DFT results

We ran DFT (r2SCAN) on B4Mo3Ti3 in Amm2 and found that its real part ε_1 of the complex permittivity for 633 nm light is 7.9 and its imaginary part of the dielectric constant at a wavelength of 633 nm is 28.